[DFT (r2SCAN)] hafnium nitride HfN (Fm-3m), vacancy-mediated In diffusion, on Hf's site, paired with a vacancy of Hf (remark: not checked against measurements): solute-vacancy binding energy (positive if they attract) = 0.15 eV
[DFT (r2SCAN)] hafnium boride HfB2 (P6/mmm), vacancy-mediated Ni diffusion, on Hf's site, paired with a vacancy of Hf (remark: not checked against measurements; may not be converged with the cell's size): solute-vacancy binding energy (positive if they attract) = -0.35 eV
[DFT (r2SCAN)] zirconium carbide ZrC (Fm-3m), vacancy-mediated Nb diffusion, on Zr's site, paired with a vacancy of Zr (remark: not checked against measurements): solute-vacancy binding energy (positive if they attract) = 0.25 eV
[DFT (r2SCAN)] nickel silicide Ni2Si (Pnma), vacancy-mediated Ag diffusion, on Ni's site, paired with a vacancy of Ni, axes b < a < c (remark: not checked against measurements): solute-vacancy binding energy (positive if they attract) = 0.24 eV
[optB86b-vdW on r2SCAN geometries] HfC (Fm-3m), Ge migration by the vacancy mechanism, on Hf's site, paired with a vacancy of Hf (remark: not checked against measurements): solute-vacancy binding energy (positive if they attract) = 2.25 eV
[DFT (r2SCAN)] niobium silicide NbSi2 (P6_222), vacancy-mediated Pt diffusion, on Nb's site, paired with a vacancy of Nb (remark: not checked against measurements): solute-vacancy binding energy (positive if they attract) = 0.43 eV
[PBEsol on r2SCAN geometries] niobium nitride Nb2N (P-31m), vacancy-mediated Hf diffusion, on Nb's site, paired with a vacancy of Nb (remark: not checked against measurements): solute-vacancy binding energy (positive if they attract) = 0.01 eV
[RPBE on r2SCAN geometries] Ni2Al3 intermetallic (P-3m1), vacancy-mediated La diffusion, on Al's site, paired with a vacancy of Al (remark: not checked against measurements; the host rearranges differently round the pair and the lone vacancy): solute-vacancy binding energy (positive if they attract) = 2.84 eV